First-principles data

| Crystal | Symmetry | System | Theory | Remark | Isotropic component of the tin-119 hyperfine tensor [MHz] | A_dip(¹¹⁹Sn) (A∥ = A_iso + 2A_dip) [MHz] |
|---|---|---|---|---|---|---|
| rutile SnO2 | P42/mnm | Mg on Sn's site, charge 0, spin 1, about C2v symmetry, nucleus: Sn with 6 O at 2.01 to 2.08 Å, 4.68 Å from the atom with the most spin, mean of 2 alike | HSE06 | the isotropic part lacks core polarization | 7.96 | 0.13 |